First-principles data

CSi7 (P1), neutral silicon vacancy (V_Si) (site 6 of 7), -0.75% biaxial strain in the (001) plane (ordered crystal's axes), 32-atom supercell, C-rich conditions by DFT-PBEsol → formation energy E_f 2.39 eV
orthorhombic MoGe2, (0 1 0)-oriented surface, film thickness 7.0 Å by DFT-PBEsol (remark: doubtful: it includes the strain energy of another functional's geometry) → surface energy σ 2.00 J/m^2
Cs3Rb3Cl3IBr2 (Cmm2), (010) surface, 8.7 Å film by DFT-PBE → EA 0.47 eV
rocksalt TiN (Fm-3m), (1 1 0)-oriented surface, film thickness 10.4 Å by DFT (LDA) → density of states N(E) averaged over approximately EF ± 0.2 eV 0.440 states/eV per atom
PdNiGeSi (Pmc21) by DFT-PBEsol → density of states N(E) averaged over approximately EF ± 0.2 eV 0.264 states/eV per atom, G_Hill 73.87 GPa, E_Hill 192.7 GPa, VRH Poisson's ratio 0.304, longitudinal sound speed in the polycrystalline material 5.727 km/s, vt (polycrystal) 3.039 km/s
Bi2FeAlO6 (R3), magnesium-for-aluminum substitution (Mg_Al), substituted fraction x = 1/4 by DFT-PBEsol → ΔE_sub 1.72 eV
TaNbPN (P1) by DFT-PBEsol → average distance from N to its 6 nearest neighbors 2.370 Å
face-centered cubic Co by DFT-PBE → lattice parameter a 3.520 Å; vs measured: a = 3.554 Å (fcc, X-ray diffraction)